First-principles data

When a single Re atom on free-standing graphene with an O-doped divacancy (4 rim C atoms replaced by O) (at the global minimum of the potential energy surface) is calculated with r2SCAN+rVV10 (remark: a lower state that displaces an atom of the sheet isn't counted), the distance of the atom from the monolayer mid-plane is 0.01 angstrom, the QTAIM charge of Re is 1.57 e, the atomic moment of rhenium by Hirshfeld analysis is 2.16 μ_B, the total magnetic moment is 3 μ_B, the closest Re–O distance is 1.97 angstrom and the closest Re–C distance is 2.01 angstrom.

We ran rev-vdW-DF2 on NH2NH adsorbed on F-precovered Ir(111) with 13.6 F atoms per nm² (in-plane cell area 1.03 nm²) (remark: this method missed its lab check on clean surfaces) and found that its formation energy with NH3(g) and H2(g) as reference states is -0.96 eV and its shift in adsorption energy vs. the clean surface (positive if weaker) is -1.30 eV.